Computed values

According to DD-PBE0 on HSE06 geometries, Rh on Si's site in 3C-SiC [F-43m] (3C polytype, charge -1, spin 1, about Cs symmetry, nucleus: Rh with 4 C at 2.02 Å, part of the defect and with the most spin) (remark: the ground state is unsure) has an integrated spin magnetization in the atom's Voronoi volume of 0.515 electrons.

According to DD-PBE0 on HSE06 geometries, a pair made of zinc on a lattice site and selenium on a lattice site in c-Si (charge +1, spin 1/2, about Cs symmetry, nucleus: Si with 4 Si at 2.35 to 2.36 Å, 3.8 Å from the atom with the most spin, mean of 2 alike, the higher in isotropic coupling's size of 2 such) (remark: probably depends on the cell's size) has an integrated spin magnetization in the atom's Voronoi volume of 0.018 electrons.

According to DD-PBE0 on HSE06 geometries, a technetium-on-hafnium substitution in monoclinic HfO$_2$ (charge -1, spin 1, about C1 symmetry, nucleus: Hf with 7 O at 2.04 to 2.25 Å, 3.39 Å from the atom with the most spin) has an integrated spin magnetization in the atom's Voronoi volume of 0.001 electrons.

At the PBEsol on HSE06 geometries level, Pd on Zr's site in monoclinic ZrO2 [P21/c] (charge -3, spin 1/2, about C1 symmetry, nucleus: Pd with 4 O at 2.09 to 2.26 Å, part of the defect and with the most spin) shows an integrated spin magnetization in the atom's Voronoi volume of 0.659 electrons.

At the DD-PBE0 on HSE06 geometries level, a platinum-on-indium substitution in zincblende InP (charge +1, spin 1, about Cs symmetry, nucleus: In with 4 P at 2.55 to 2.61 Å, 4.17 Å from the atom with the most spin) (remark: the ground state is unsure) shows an integrated spin magnetization in the atom's Voronoi volume of 0.026 electrons.

At the HSE06 level, a tin-on-lanthanum substitution in hexagonal La$_2$O$_3$ [P-3m1, no. 164] (charge -2, spin 1/2, about C1 symmetry, nucleus: Sn with 3 O at 2.27 to 2.31 Å, part of the defect and with the most spin) (remark: this charge is never the stable one) shows an integrated spin magnetization in the atom's Voronoi volume of 0.411 electrons, an atomic s spin population ρ$_s$ (PAW sphere) of -0.009 electrons, a net p-electron spin within the atom's projector augmented-wave sphere of 0.215 electrons, a d-orbital spin population in the atom's PAW sphere of 0.008 electrons and a f-orbital spin population in the atom's PAW sphere of 0.002 electrons.

According to PBEsol on HSE06 geometries, a pair made of an iron-on-gallium substitution and a boron-on-gallium substitution in wurtzite GaN [P6$_3$mc, no. 186] (charge 0, spin 5/2, about C1 symmetry, nucleus: Ga with 4 N at 1.94 to 1.95 Å, 3.22 Å from the atom with the most spin) has an integrated spin magnetization in the atom's Voronoi volume of 0.015 electrons.

At the r2SCAN on HSE06 geometries level, a vacancy of O next to a vacancy of Si in ZrSiO4 [I41/amd] (charge -1, spin 1/2, about C1 symmetry, nucleus: Zr with 8 O at 1.92 to 2.38 Å, 4.51 Å from the atom with the most spin) (remark: this charge is never the stable one) shows an integrated spin magnetization in the atom's Voronoi volume of 0.003 electrons.

At the PBEsol on HSE06 geometries level, a pair made of a tungsten-on-hafnium substitution and a silicon-on-hafnium substitution in HfO$_4$Zr [Pc, no. 7] (polar orthorhombic phase, Hf and Zr in alternate (001) planes, charge +1, spin 1/2, about C1 symmetry, nucleus: Hf with 7 O at 2.02 to 2.29 Å, 3.75 Å from the atom with the most spin) shows an integrated spin magnetization in the atom's Voronoi volume of 0.005 electrons.

At the PBEsol on HSE06 geometries level, a pair made of a gallium vacancy and a nitrogen-on-phosphorus substitution in zincblende GaP [F-43m, no. 216] (charge -2, spin 1/2, about C1 symmetry, nucleus: P with 4 Ga at 2.36 to 2.41 Å, 7.45 Å from the atom with the most spin) shows an integrated spin magnetization in the atom's Voronoi volume of 0.035 electrons.

According to r2SCAN on HSE06 geometries, a nickel-on-yttrium substitution in cubic O$_3$Y$_2$ (charge 0, spin 1/2, on the Y site with 6 O at a mean 2.28 Å, about Ci symmetry, nucleus: Y with 6 O at 2.20 to 2.35 Å, 4.0 Å from the atom with the most spin, mean of 2 alike) has an integrated spin magnetization in the atom's Voronoi volume of 0.002 electrons.

According to r2SCAN on HSE06 geometries, platinum on a lattice site in cubic C [Fd-3m, no. 227] (charge +1, spin 1/2, about C3v symmetry, nucleus: C with 3 C at 1.50 Å and 1 Pt at 1.86 Å, with the most spin) has an integrated spin magnetization in the atom's Voronoi volume of 0.359 electrons.